Calculated properties

At the DFT-PBEsol level, Co4Al3Si [P4/mmm] shows a bulk modulus K of 201 GPa.
According to DFT-PBEsol, Ti2Si [P4/nmm] has an electrical resistivity at 300 K of 43 uOhm cm.
According to DFT-PBEsol, V₂CSn [No. 166] has an electrical resistivity at 300 K of 31 uOhm cm.
According to DFT-PBEsol, VNbC2 [P-6m2] (on the lattice of TaNbC2) (remark: without LO-TO splitting) has a highest Γ-point phonon frequency of 660 cm⁻¹.